Computed values

a collision-limit estimate on CCSD(T)//PBE0-D3(BJ) with Lindemann falloff predicts that the gas-phase reaction Al(CH3CH(CH2)CH3)2(Me-amd) → Al(CH3CH(CH2)CH3)(Me-amd)(CH2) + CH3CHCH3 (Me-amd: N,N'-dimethylacetamidinate) (remark: not checked against measurements) has a log10 of an upper bound on the rate constant in s⁻¹ at 300 °C, in 100 Pa of N2 of -9.5. transition-state theory on PBE0-D3(BJ) gives the gas-phase reaction VOCl3 + NH3 → VOCl2(NH2) + HCl (remark: not checked against measurements; the barrier from the reactants' complex may be much higher) a log10 of the pseudo-first-order rate coefficient (s⁻¹) at 200 °C under 100 Pa of the co-reactant of -4.4, a log10 of the pseudo-first-order rate coefficient (s⁻¹) at 300 °C under 100 Pa of the co-reactant of -3.1 and a log10 of the pseudo-first-order rate coefficient (s⁻¹) at 400 °C under 100 Pa of the co-reactant of -2.2. RPBE//rev-vdW-DF2 gives the reaction CH3N* → CH3* + N* on Rh(111) an activation barrier relative to the adsorbed reactant of 1.68 eV. HSE06 at r2SCAN's lattice gives Si on Ga's site in InGaZnO4 in P2/m (Ga and Zn ordered in rows, charge +1, Cs symmetry, local vibrational mode: the 3rd highest of 4, mainly a stretch of O-Si) (remark: its lab check passed, but had no case like this) a mode frequency (harmonic) of 816 cm^-1. r2SCAN+rVV10 predicts that a 2-atom Au cluster on Cu(111) (lowest flat-lying form) has a minimum Au-Au interatomic distance in the cluster of 2.79 angstrom, a shortest distance to a surface Cu atom of 2.50 angstrom, a cluster net charge from Bader analysis of -0.57 e, a Hirshfeld-partitioned net spin moment on the supported cluster of 0.0 Bohr magnetons and an adhesion energy relative to the free cluster frozen in its supported geometry (positive = bound) of 4.93 eV. B2GP-PLYP-D3(BJ)//ωB97X-D3(BJ) predicts that the gas-phase reaction e + C2F3Br → CFBrCF⁺ + F + 2e with rearrangement of the fragment ion (parent molecule: bromotrifluoroethylene) (remark: this method's mean absolute error is over its lab check's limit; a ground state's spin is unsure) has a thermochemical threshold E_th(0 K) of 14.83 eV. non-spin-polarized r2SCAN+rVV10//rev-vdW-DF2 in VASP predicts that the reaction CH2CO* → CH2* + CO* on Ru(10-15) (remark: the same calculation in rev-vdW-DF2 missed its lab check; these minima needn't be the lowest) has a forward reaction barrier relative to the local minimum directly before the TS of 0.248 eV and an activation energy for the back reaction from the local minimum just after the saddle point of 1.122 eV. r2SCAN+rVV10 predicts that an unsupported (001) nanosheet comprising 8 cationic layers of orthorhombic Pca21-Hf0.5Zr0.5O2 (P ∥ c, alternating Hf/Zr planes, 1 × (OH⁻ on the P+ face, H⁺ on the P− face) adsorbed per 26 Å²) (remark: not checked against measurements) has a cation sublattice layer spacing L1–L2 (L1 at the positive face of the polarization P) of 2.431 angstrom, a cation sublattice layer spacing L2–L3 (L1 at the positive face of the polarization P) of 2.515 angstrom, a cation sublattice layer spacing L3–L4 (L1 at the positive face of the polarization P) of 2.519 angstrom, a cation sublattice layer spacing L4–L5 (L1 at the positive face of the polarization P) of 2.526 angstrom, a cation sublattice layer spacing L5–L6 (L1 at the positive face of the polarization P) of 2.524 angstrom and a cation sublattice layer spacing L6–L7 (L1 at the positive face of the polarization P) of 2.542 angstrom. HSE06 on r2SCAN geometries predicts that interstitial Cu in amorphous GeSe (charge state q = +1, electron chemical potential at midgap, average over the cells' most stable sites) (remark: not checked against measurements; a learned potential made the glass) has an insertion energy relative to an isolated Cu atom of -3.16 eV. PBE0-D3(BJ)//ωB97X-D3(BJ) gives the reaction SrH(g) → Sr(g) + H(g) (remark: not checked against measurements) a BDE(0 K) of 1.76 eV. ωB97X-D3(BJ) gives the product complex (PC) for the ligand exchange MoCl4(g) + Al(CH3)3(g) → Mo(CH3)Cl3(g) + Al(CH3)2Cl(g) (spin multiplicity 3) a r_Al–Cl (bond formed during the reaction) of 2.24 angstrom and an Al-Cl MBO (bond formed on reaction) of 0.68. DD-PBE0 on HSE06 geometries predicts that the hydrogen-tin pair (H_i–Sn_Hf) in baddeleyite-type hafnium oxide (charge 0, spin 1/2, about C1 symmetry, nucleus: O with 3 Hf at 2.12 to 2.22 Å and 1 Sn at 2.34 Å, 2.34 Å from the atom with the most spin) (remark: this charge is never the stable one) has an isotropic hyperfine interaction with the oxygen-17 nucleus of -48.5 MHz, an axial component of the ¹⁷O hyperfine tensor, (A∥ − A_iso)/2 of -8.18 MHz, an eQV_zz/h at the ¹⁷O nucleus of -0.76 MHz and a local spin population from Voronoi analysis of 0.064 electrons.